DFT results

crystal	symmetry	system	theory	remark	result
the sublimation 2 VF5(s) → V2F10(g)	-	chain structure, space group Pnma, 8 formula units per primitive cell	rev-vdW-DF2	this method missed its lab check on differences between like compounds; probably too high, as the crystal has no thermal expansion or disorder	entropy of sublimation at 298 K and 1 bar 197 J/(mol K)
ordered Hf0.5Zr0.5O2	Cmmm	chromium dopant on a zirconium site, best-case growth conditions for incorporation, μ_Cr = -4.49 eV and μ_Zr = -9.04 eV with the elemental standard states as zero	r²SCAN with HSE06 band edges	the host itself is unstable; the chemical potentials are unsure; not checked against measurements	formation energy at the VBM for charge state +2 -0.85 eV; formation energy at the VBM for charge state +1 -0.03 eV; formation energy at the VBM for charge state 0 1.09 eV; formation energy at the VBM for charge state -1 2.75 eV; formation energy at the VBM for charge state -2 7.44 eV; midgap formation energy 0.10 eV